## diamond cubic silicon in Fd-3m, cubic, Ga–C complex (Ga_{Si}–C_{i}), charge 0, spin 1/2, about C2v symmetry, nucleus: Ga with 1 C at 1.92 Å and 2 Si at 2.32 Å, part of the defect, 1.92 Å from the atom with the most spin
DD-PBE0 on HSE06 geometries results
net spin on the atom (in its Voronoi cell): 0.001 electrons